Computed values

Calculations on monoclinic MnCoFe6Pd2Ni2 (Pm, #6) (1 + 1 superlattice) with DFT-PBEsol (remark: doubtful) yield a mean distance from Mn to its 12 nearest neighbours of 2.528 Å and a mean distance from Co to its 12 nearest neighbours of 2.526 Å.